DFT-r2SCAN run on orthorhombic Ag2CoNb4 (space group Cmmm) finished: volume = 16.5 Å³ per atom
DFT-r2SCAN run on monoclinic Ag5Pd2 (space group C2/c) finished: volume = 16.5 Å³ per atom
rVV10 run on Sb2AsSe2 (space group C2/m) finished: volume = 27.9 Å³ per atom
DFT-PBEsol run on Be3CuS4 (space group P-43m) finished: volume = 14.9 Å³ per atom
SevenNet-l3i5+D3(BJ) (machine-learned potential) run on rhombohedral Sc2CF2 (space group R-3m) finished: volume = 12.8 Å³ per atom
DFT-PBEsol run on tetragonal V2Ti (space group I4/mmm) finished: volume = 14.2 Å³ per atom
HSE06+D3(BJ) run on TaHf2S4TeSe (space group Cm) finished: volume = 21.7 Å³ per atom
DFT-PBEsol run on triclinic ZnMg4SSe4 (space group P1) finished: volume = 24.6 Å³ per atom
r2SCAN+D3(BJ) run on monoclinic Y6Si2CI6 (space group C2/m) finished: volume = 30.6 Å³ per atom
DFT-PBEsol run on monoclinic GaRu4Ta2Zr (space group C2/m) finished: volume = 15.3 Å³ per atom
r2SCAN+D3(BJ) run on tetragonal GaInTi2 (space group P4/mmm) finished: volume = 16.8 Å³ per atom
SevenNet-0+D3(BJ) (machine-learned potential) run on monoclinic Pd2GeO6 (space group C2/m) finished: volume = 12.5 Å³ per atom
PET-OMat-S (machine-learned potential) run on tetragonal ZnRu4Ti5 (space group P4/mmm) finished: volume = 14.8 Å³ per atom
DFT-PBEsol run on rhombohedral RuFeK2S6 (space group R3m) finished: volume = 21.5 Å³ per atom
DFT-PBEsol run on trigonal RhBa2 (space group P-3m1) finished: volume = 40.9 Å³ per atom
DFT-r2SCAN run on Rb4KF5 (space group I4/m) finished: volume = 21.7 Å³ per atom
DFT-r2SCAN run on monoclinic Co2Fe7Mn5Ge2 (space group Pm) finished: volume = 12.1 Å³ per atom
rev-vdW-DF2 run on monoclinic SnWS4 (space group C2/m) finished: volume = 20.9 Å³ per atom
DFT-r2SCAN run on orthorhombic Al2CuPd6 (space group Fmmm) finished: volume = 14.1 Å³ per atom
EAM (force field) run on Pt4Ni3Pd3Cu2 (space group I4/mmm) finished: volume = 13.4 Å³ per atom
DFT-r2SCAN run on TiTa2Mo5 (space group I4/mmm) finished: volume = 16.2 Å³ per atom
DFT-r2SCAN run on hexagonal Cu6La2Sr (space group P6/mmm) finished: volume = 21.1 Å³ per atom
DFT-PBEsol run on tetragonal Al3Ni2Ru (space group P4/mmm) finished: volume = 12.3 Å³ per atom
DFT-r2SCAN run on TaNbNi4Cu2 (space group Pmm2) finished: volume = 12.4 Å³ per atom